First-principles data

1. Pb2TiZrO6 (space group Fm-3m): DFT (PBE) wavenumber of the lowest-lying optical phonon at the Brillouin zone centre (negative if imaginary) -131.2 cm⁻¹